Calculated properties

According to DFT-r2SCAN, a two-dimensional crystal of HfSeTe (+2.4% biaxial strain in its plane) has a strain energy of 11.20 meV/atom and a mean normal membrane stress (tension positive) of 1.713 N/m.